Calculated properties

When the gas-phase reaction In(Me-amd)3 → In(Me-amd)2 + Me-amd (Me-amd: N,N'-dimethylacetamidinato) is calculated with PBE0-D3(BJ), the shortest In-N bond length to the leaving ligand in the reactant is 2.238 Å, the d_max(In-N) to the leaving ligand in the reactant is 2.243 Å, the summed Wiberg-Mayer bond order to the departing ligand is 0.84, the q_Bader(leaving ligand) in the reactant is -0.61 e and the bond snapping energy (electronic, unrelaxed fragments) is 349 kJ/mol.